First-principles data

## Hf<sub>5</sub>ZrVSb<sub>2</sub> in Amm2
r2SCAN results
density of states within about 0.4 eV of the Fermi level: 0.706 states/eV per atom
shear modulus (Hill average): 52.42 GPa
Young's modulus (Hill average): 136.8 GPa
highest zone-centre vibration of the computed cell: 287.3 cm⁻¹
energy of mixing from Zr6VSb2 and Hf6VSb2 in the P-62m structure: 11.94 meV/atom
Poisson's ratio (Hill average): 0.304

## Mg<sub>5</sub>Rh<sub>4</sub>Bi in P4/mmm
r2SCAN results
density of states within about 0.4 eV of the Fermi level: 0.462 states/eV per atom